First-principles data

rev-vdW-DF2 run on adlayer of RuCp on Ru(10-11), 1.59 nm² of surface per periodic cell finished: Φ(θ = 2.5 nm⁻²) = 4.18 eV, average QTAIM (Bader) charge per adsorbate at 2.5 nm⁻² = 0.01 e, Φ(θ = 3.2 nm⁻²) = 4.10 eV, average QTAIM (Bader) charge per adsorbate at 3.2 nm⁻² = -0.02 e, Φ(θ = 3.8 nm⁻²) = 4.00 eV, average QTAIM (Bader) charge per adsorbate at 3.8 nm⁻² = -0.04 e
DFT (r2SCAN) run on (Mg, Ta)-codoped w-AlN with Mg on 16.7% and Ta on 8.33% of cation sites, (0001) film, -2% biaxial strain, one Al36Mg8Ta4N48 SQS (remark: the same calculation in r2SCAN+rVV10 missed its lab check) finished: squared thickness-mode coupling factor k_t² = 5.4 %
r2SCAN+rVV10 run on wurtzite ZnO with Cd on 25% of the cation sites, (0001) film at -2% biaxial strain, one quasi-random Zn36Cd12O48 cell finished: volume per cation site = 24.87 Å3, axial ratio = 1.668, average internal parameter u = 0.3706, σin-plane, mean (+ tensile, − compressive) = -3.6 GPa
LAK on r2SCAN geometries run on amorphous InGaZnO4 with a low mass density of 5.53 g cm⁻³, Ga atom (bonded to 4 O; 2.86 Å from the defect) at interstitial H (charge -1; as a hydroxyl; nearest metals Ga at 2.4 Å, In at 2.8 Å, In at 2.8 Å, Ga at 2.9 Å and Zn at 2.9 Å) (remark: such values missed their lab check; a learned potential made the glass; it may ionize in a larger cell; metals trap two of the electrons, and in HSE06 such forms are almost never as stable as charge +1; includes a lasting rearrangement of the glass) finished: gallium-71 quadrupolar coupling C_Q = -18.6 MHz
B2GP-PLYP-D3(BJ)//ωB97X-D3(BJ) run on the gas-phase dissociative ionization e⁻ + InCl3(NH3) → InCl2(NH3) + Cl⁺ + 2 e⁻ (remark: not checked against measurements) finished: reaction threshold energy from thermochemistry at 0 K = 16.86 eV
B2GP-PLYP-D3(BJ)//ωB97X-D3(BJ) run on the gas-phase dissociation Se(NEtMe)(OH) → Se(OH) + NEtMe (remark: not checked against measurements) finished: BDE(0 K) = 2.23 eV
scalar-relativistic r2SCAN run on pair of neutral La atoms in vacuum, lowest of the calculated electronic states finished: energy separation of the two lowest-lying electronic configurations found at an internuclear distance of 0.35 Å = 0.12 eV, energy separation of the two lowest-lying electronic configurations found at an internuclear distance of 0.4 Å = 0.19 eV, energy separation of the two lowest-lying electronic configurations found at an internuclear distance of 0.45 Å = 0.23 eV, energy separation of the two lowest-lying electronic configurations found at an internuclear distance of 0.5 Å = 0.12 eV, energy separation of the two lowest-lying electronic configurations found at an internuclear distance of 0.6 Å = 0.56 eV, energy separation of the two lowest-lying electronic configurations found at an internuclear distance of 0.8 Å = 0.05 eV
rev-vdW-DF2//r2SCAN+rVV10 run on initially bare Al(110), after adsorbing 13.3 Br per nm², reaction 1/2 Br2(g) → Br(surface), 0.90 nm² cell (remark: r2SCAN+rVV10 missed its lab check; a rebuilt layer, which a real surface needn't reach) finished: avg. reaction energy, zero to current coverage = -1.84 eV, mean energy of reaction for raising the coverage from 8.9 per nm² to this value = -1.73 eV
HSE06 on r2SCAN geometries run on a-InGaZnO (In:Ga:Zn = 1:3:6), O atom (bonded to 1 In and 3 Zn; 3.06 Å from the defect) at interstitial H (charge -1; as a hydroxyl; nearest metals Zn at 2.5 Å, Zn at 2.6 Å, Zn at 2.7 Å, Ga at 2.8 Å and Ga at 2.8 Å) (remark: such values missed their lab check; a learned potential made the glass; metals trap two of the electrons, and in HSE06 such forms are almost never as stable as charge +1) finished: ¹⁷O quadrupolar coupling constant C_Q = -1.85 MHz
CCSD(T) with measured sublimation enthalpies run on the reaction MoO2Cl2(g) + 3/8 (CH3)2NNH2(g) → Mo(s) + 3/4 CO2(g) + 3/8 N2(g) + 2 HCl(g) + 1/2 H2O(g) finished: reaction enthalpy at 298 K = -0.26 eV
BEEF-vdW on rev-vdW-DF2 geometries run on (111) face of bare copper, ordered monolayer of the alcohol C8H18O (R-OH → RO* + ½ H2, R = octyl), 2-molecule cell, 5.21 molecules/nm² (remark: not checked against measurements) finished: grafting energy per molecule from the vapour onto the ungrafted surface (favourable when negative) = -0.33 eV, substrate workfunction (WF) before SAM deposition = 4.99 eV
PBEsol + Landauer transport run on interstitial O at the asymmetric 35.4° grain boundary (1 -4 1)/(-11 -4 5) (Σ27) in bcc W, site ranked 1 of 88 from the most stable by a learned potential, 0.78 solute atoms per nm² (remark: the same calculation in r2SCAN missed its lab check on pure metals' clean boundaries) finished: added area-specific resistance vs. the undoped boundary = 0.072 fΩ m², specific resistance = 1.44 fΩ m², 1 − T̄ for electrons incident from the (1 -4 1) grain (T̄ = mean transmission probability) = 57.8 %, 1 − T̄ for electrons incident from the (-11 -4 5) grain (T̄ = mean transmission probability) = 57.0 %, G/A (Landauer) = 0.3996 ×10¹⁵ S/m²